gamma-CuTi [P4/nmm], (110) surface orientation, [11̄0] transport direction, no grain boundaries, purely diffuse surface scattering / r2SCAN + a Boltzmann size-effect model (remark: not checked against measurements; its bulk resistivity comes from a calculation that missed its lab check) / thin-film resistivity at 295 K (5 nm thick): 23.9 μΩ cm / thin-film resistivity at 295 K (10 nm thick): 20.2 μΩ cm / thin-film resistivity at 295 K (20 nm thick): 18.1 μΩ cm
wurtzite GaN with Sc on 8.33% of the cation sites, (0001) film at -2% biaxial strain, one quasi-random Ga44Sc4N48 cell, uniform polarization reversal through the layered hexagonal structure / HSE06 on r2SCAN+rVV10 geometries / computed band gap (at the transition state): 3.36 eV